ScTaO₄ (scandium tantalate) in Pnc2 by GGA-PBE => volume 11.9 Å³ per atom